First-principles data

Crystal  Space group  System  Functional  Remark  Result
NH3 adlayer on the Al-terminated Al3Ta (110) facet  -  1.4 nm² of surface per periodic cell  rev-vdW-DF2  -  eΦ at an adsorbate coverage of 0.7 per nm² 3.33 eV; average Bader charge per adsorbate at a coverage of 0.7 nm⁻² -0.06 e; eΦ at an adsorbate coverage of 2.9 per nm² 2.22 eV; average Bader charge per adsorbate at a coverage of 2.9 nm⁻² -0.13 e; eΦ at an adsorbate coverage of 4.3 per nm² 2.15 eV; average Bader charge per adsorbate at a coverage of 4.3 nm⁻² -0.19 e
Au  Fm-3m  free-standing 0.41 nm thick (100) film, 2 atomic layers  RPBE on rescaled r2SCAN geometries  this method missed its lab check on elements' work functions  WF 5.13 eV
Os  P63/mmc  free-standing 1.53 nm diameter [2-1-10] nanowire, 36 atoms per repeat  RPBE on rescaled r2SCAN geometries  this method missed its lab check on elements' work functions  WF 4.89 eV
cubic elemental rhodium  Fm-3m  suspended (110)-oriented film, 1.21 nm in thickness,, 9 ML thick  DFT-r2SCAN  this method missed its lab check on elements' work functions; magnetic here, unlike the bulk, perhaps spuriously  WF 4.48 eV
an adlayer of NiCp on Ni/Si-terminated NiSi(010) (axes b < a < c)  -  1.16 nm² cell  rev-vdW-DF2  the surface itself rearranges  eΦ at an adsorbate coverage of 3.5 per nm² 3.91 eV; average Bader charge per adsorbate at a coverage of 3.5 nm⁻² -0.58 e
adlayer of NiCp on Ni-terminated δ-Ni2Si(100) (axes b < a < c)  -  1.57 nm² of surface per periodic cell  rev-vdW-DF2  lies above a mixture of thinner and denser layers in rev-vdW-DF2  eΦ at an adsorbate coverage of 1.9 per nm² 3.99 eV; average Bader charge per adsorbate at a coverage of 1.9 nm⁻² -0.20 e; eΦ at an adsorbate coverage of 5.1 per nm² 4.56 eV; average Bader charge per adsorbate at a coverage of 5.1 nm⁻² -0.19 e
RhAl  Pm-3m  free-standing 0.96 nm diameter [111] nanowire, 28 atoms per repeat, as Al14Rh14  RPBE on rescaled r2SCAN geometries  this method missed its lab check on elements' work functions  WF 4.44 eV
pseudomorphic Rh/Fe(100)  -  1-monolayer film  r2SCAN+rVV10  -  work function (WF) 4.41 eV; min. distance, first deposited layer to substrate iron atoms 2.49 angstrom; net Bader charge per atom of the first layer -0.43 e; layer-resolved Hirshfeld spin moment per atom of the top layer, absolute value 1.17 Bohr magnetons; d-band center (ε_d) of the topmost layer relative to E_F -1.72 eV
cubic cobalt disilicide  Fm-3m  suspended (111)-oriented film, 1.23 nm in thickness,, 12 atomic planes, both surfaces ending in Si 0.77 Å above the adjacent Co plane as cut  PBEsol on rescaled r2SCAN geometries  this method missed its lab check on elements' work functions  WF 5.07 eV
one Bi atom on free-standing graphene with a divacancy rebuilt as three pentagons and three heptagons  -  where it lands, in a periodic sheet of 70 atoms  r2SCAN+rVV10  -  work function on the adatom side of the sheet 4.40 eV
clean Pt(111)  -  simulation cell with a 0.80 nm² cross-section parallel to the surface  RPBE//r2SCAN+rVV10  r2SCAN+rVV10's magnetism here may be an artefact  φ 5.50 eV
clean Pd(111)  -  simulation cell with a 0.79 nm² cross-section parallel to the surface  RPBE//r2SCAN+rVV10  r2SCAN+rVV10's magnetism here may be an artefact  φ 5.03 eV
NbAs  I41md  free-standing 1.18 nm thick (001) film, 8 atomic layers, unlike faces with the top one Nb-terminated, with 8.3 H atoms/nm² adsorbed in an ordered layer on the top face  PBEsol on rescaled r2SCAN geometries  this method missed its lab check on elements' work functions  WF (avg. of top and bottom faces) 5.16 eV
pseudomorphic V on Au(111)  -  3 monolayers  r2SCAN+rVV10  -  work function (WF) 3.75 eV; min. distance, first deposited layer to substrate gold atoms 2.72 angstrom; net Bader charge per atom of the first layer 0.47 e; layer-resolved Hirshfeld spin moment per atom of the top layer, absolute value 2.28 Bohr magnetons; d-band center (ε_d) of the topmost layer relative to E_F 0.73 eV
adlayer of tmm on Al/Ru-terminated RuAl(110)  -  1.01 nm² cell, tmm: trimethylenemethane  rev-vdW-DF2  a forced packing, past saturation  eΦ at an adsorbate coverage of 4.9 per nm² 4.37 eV; average Bader charge per adsorbate at a coverage of 4.9 nm⁻² -0.68 e; eΦ at an adsorbate coverage of 5.9 per nm² 4.24 eV; average Bader charge per adsorbate at a coverage of 5.9 nm⁻² -0.70 e
IrAl  Pm-3m  free-standing 0.96 nm diameter [111] nanowire, 28 atoms per repeat, as Al14Ir14  DFT-r2SCAN  this method missed its lab check on elements' work functions; magnetic here, unlike the bulk, perhaps spuriously  WF 4.89 eV